crystal, symmetry, method, softest optical mode frequency at q = 0 (negative if unstable) [cm⁻¹]
Mg3PBrI2, Pm, MACE-MPA-0+D3(BJ) (machine-learned potential), 23.61